Calculated properties

PBEsol gives Cs2TlCl5 (space group #107) an onset of strong absorption (10 per μm) of 2.908 eV, a reflectance at 589 nm of 11.08 %, a refractive index at 589 nm of 1.998, an extinction coefficient at 589 nm of 0.000, a refractive index at 193 nm of 2.184 and an extinction coefficient at 193 nm of 0.250. PBEsol gives YLuCu2Si2 (space group P-6m2) a formation energy of -0.70 eV per atom. r2SCAN predicts that ScRhH6 (space group #166) has a density of 4.369 g/cm³, a mean distance to the nearest neighbour of 1.712 Å, a lattice constant a of 4.208 Å, a lattice constant c of 11.45 Å and a mean distance from the Sc site to its 12 nearest neighbours of 2.308 Å. AM05 predicts that Pb2ZnSSe2 (space group #36) has a mean electron effective mass of 0.27 electron masses. MACE-MPA-0+D3(BJ) (machine-learned potential) gives C2H2N2O (space group #62) a volume of 11.7 Å³ per atom. PET-MAD-S 1.6 (machine-learned potential) predicts that WMo2VO8 (space group #10) has a volume of 10.6 Å³ per atom. PBEsol gives CaPb3 (space group #221) ((001)-plane biaxial strain: -2%) a lowest optical phonon at the zone centre (negative if imaginary) of 40.22 cm⁻¹. SevenNet-0 (machine-learned potential) gives SrPd5Ga2 (space group #71) ((100)-plane biaxial strain: +2.4%) a volume of 18.6 Å³ per atom.